Simulation summary

| compound | method | density [g/cm³] | energy above competing phases [meV/atom] |
|---|---|---|---|
| β-NiB4O7 | r2SCAN+U | 3.97 | 5 |